Q: What does r2SCAN+rVV10 give for HgGaCl (P3m1)?
A: The hole mass (harmonic mean over directions) is 0.458 m_e, the shear modulus (Hill average) is 3.88 GPa, the Young's modulus (Hill average) is 10.98 GPa, the elastic constant C11 is 31.18 GPa and the elastic constant C12 is 21.57 GPa.

Q: What does DFT (LDA) give for cubic silicon hexaboride (remark: doubtful: the gap is so narrow that the bands may be crossed or inverted)?
A: The calculated band gap is 0.1 eV.
Measurements on SiB6 (Pnnm) find a band gap of 0.5 eV (approximate).

Task: estimate the PET-OMat-S (machine-learned potential) result for MnFe$_{2}$Si (Fm$\bar{3}$m) (under biaxial strain of +1.6% in the (110) plane, other dimensions fixed).
Answer: energy relative to the unstrained cell 10.54 meV/atom and mean in-plane stress, positive in tension 9.241 GPa

Task: estimate the DFT (LDA) result for Be$_{2}$Zn$_{3}$CdSe$_{2}$S$_{2}$Te$_{2}$ (P1) (remark: doubtful: it includes the strain energy of another functional's geometry).
Answer: energy of mixing from Be2Zn3CdSe4Te2 and Be2Zn3CdS4Te2 in the P1 structure 11.31 meV/atom

Task: estimate the DFT (r2SCAN) result for NiAs-type TiSe (P63/mmc) (+2% biaxial strain in the (11-20) plane) (remark: doubtful).
Answer: mean Fermi velocity 2.411 10⁵ m/s

Q: What does r2SCAN+D3(BJ) give for NbO2F (Cc)?
A: The highest zone-centre vibration of the computed cell is 997.2 cm⁻¹.

Task: estimate the DFT-PBEsol result for eta-Ti$_{3}$N$_{2}$ (pressure: 5 GPa) (remark: without LO-TO splitting).
Answer: highest zone-center phonon 578 cm⁻¹

Q: What does rSCAN give for Ti$_{2}$Mo$_{2}$Pt (I4/mmm) (remark: doubtful: it includes the strain energy of another functional's geometry)?
A: The formation energy is -0.6 eV per atom.

Task: estimate the DFT (r2SCAN) result for Hg6S3Se2Te (P3m1).
Answer: calculated band gap 0.0 eV

Q: What does DFT (r2SCAN) give for NbPt$_{2}$ (Immm)?
A: The formation energy is -0.8 eV per atom.

Task: estimate the evGW0@r2SCAN result for ZnAgCl$_{3}$ (P$\bar{3}$1m).
Answer: calculated smallest direct gap 4.772 eV

Task: estimate the hybrid DFT (HSE06) result for VFeSb (P6$_{3}$/mmc) (uniaxial strain ∥ [1$\bar{1}$00]: -1.5%).
Answer: calculated band gap 0.0 eV

Task: estimate the r2SCAN-L result for YRhF6 (R-3) (remark: doubtful: it relaxed to a cell whose proportions differ from the given one's by over 8%).
Answer: formation energy -3.0 eV per atom

Task: estimate the hybrid DFT (HSE06) result for Ag$_{3}$BiSe$_{4}$ (C2/m).
Answer: volume 24 Å³ per atom

Task: estimate the DFT (r2SCAN) result for In4AlP4As (Imm2) (+3% biaxial strain in the (010) plane) (remark: without LO-TO splitting).
Answer: highest zone-center phonon 379 cm⁻¹

Q: What does PET-OMat-S (machine-learned potential) give for InGa$_{5}$PAs$_{5}$ (Pmm2)?
A: The mean lattice thermal conductivity at 300 K is 14.56 W/(m K) and the mean lattice thermal conductivity at 300 K with a single isotope of each element is 14.71 W/(m K).